{"formula": "monoclinic La6PSb5", "sg": "#12", "case": "(010) surface plane, film thickness 20.3 Å", "xc": "r2SCAN+SOC", "calculated band gap Eg [eV]": 0.00}